r2SCAN run on tetragonal ScTi2Co2 (P4/mbm, no. 127) finished: electric field gradient (EFG) Vzz at scandium nuclei = 7.52 ×10²¹ V/m², Sc quadrupolar asymmetry parameter ηQ = 0.00, Sc quadrupolar coupling constant CQ (absolute value) = 40.0 MHz, max. NQR freq. (Sc) = 8.57 MHz, electric field gradient (EFG) Vzz at titanium nuclei = 2.94 ×10²¹ V/m², Ti quadrupolar asymmetry parameter ηQ = 0.63